First-principles data

Compound, Space group, Theory, Rigidity modulus [GPa], E [GPa]
Pd2VSe4, Pbam, r2SCAN meta-GGA, 21, 56